hybrid DFT (HSE06) predicts that orthorhombic ZrLa<sub>2</sub>O<sub>5</sub> [Pnma, orthorhombic] has a calculated band gap of 5.2 eV.